Calculations on the (10-11) face of SmIr3B2 [P6/mmm, no. 191] (outermost layer a half-occupied layer of Ir, subsurface B) with DFT (r2SCAN) yield a mean in-plane tensile surface stress of 0.1 N/m.
Calculations on the (11-20) face of Ti2Co3Ga [P-3m1, no. 164] (outermost layer Ti2Co3Ga, subsurface Ti2Co3Ga) with DFT (r2SCAN) yield a mean in-plane tensile surface stress of 2.5 N/m.
Calculations on an interstitial magnesium atom in 2H-WSe2 [P6_3/mmc, no. 194] (growth conditions most conducive to defect formation) with r2SCAN+rVV10 with HSE06 band edges (remark: further charges may be stable) yield a formation energy for EF in the middle of the band gap of 2.87 eV.
Calculations on magnesium-site lithium in MgCdSe2 [P-4m2, no. 115] (growth conditions most conducive to defect formation) with r2SCAN+rVV10 with HSE06 band edges (remark: further charges may be stable) yield a formation energy in the +1 charge state with the Fermi level at the valence band maximum of 1.11 eV, a formation energy in the 0 charge state with the Fermi level at the valence band maximum of 1.00 eV and a formation energy in the -1 charge state with the Fermi level at the valence band maximum of 1.63 eV.
Calculations on the (110) face of cubic SrSnO3 [Pm-3m, no. 221] (outermost layer a half-occupied layer of O, subsurface SrSnO, from the bulk band edges) with DFT (r2SCAN) yield a CBM depth below vacuum of 4.3 eV.
Calculations on a random alloy of Pb0.743Ba0.257Te [Fm-3m] with r2SCAN+rVV10 yield an E_f of -0.9 eV/atom.
With hybrid DFT (HSE06), we obtain for the (-111) surface of C11H11NO5Zn [P-1] (ending in 3 H over OH3, from the bulk band edges) a valence band maximum below the vacuum level of 6.9 eV.
With r2SCAN with HSE06 band edges, we obtain for an oxygen vacancy defect in Sr2Ge3O8 [C2/m, no. 12] (Wyckoff position 8j (0.09, 0.22, 0.88)) (remark: further charges may be stable) an emission FWHM at 300 K for hole capture in charge state 0 of 0.69 eV.
Calculations on the (112) surface of ThNi2B2C [I4/mmm] (ending in B over ThNi2C) with DFT (r2SCAN) yield a γ_surf of 1.5 J/m2.
With r2SCAN with HSE06 band edges, we obtain for an oxygen interstitial in Sr2O(CN2) [R-3m, no. 166] (remark: further charges may be stable) a trap level Et − Ev (0/-2) of 2.36 eV and a trap depth Ec − Et (0/-2) of 2.55 eV.
Calculations on the (10-10) surface of Cu5Si [P-62m] (ending in 2 Cu over 2 Cu) with DFT (r2SCAN) yield an electron work function of 4.5 eV.
Calculations on a randomly substituted solid solution of LaGdO3 [P-3m1, no. 164] with DFT (r2SCAN) yield an average first-neighbour La–O interatomic distance of 2.51 Å and an average first-neighbour Gd–O interatomic distance of 2.44 Å.